DFT results

| Formula | System | Theory | Remark | Nuclear quadrupole coupling constant C_Q of ¹⁷O [MHz] |
|---|---|---|---|---|
| amorphous InGaZnO4 | O atom (bonded to 2 In and 2 Zn at 1.93 to 2.25 Å), defect-free, quenched sample 7 | LAK on r2SCAN geometries | such values missed their lab check; a learned potential made the glass | 1.77 |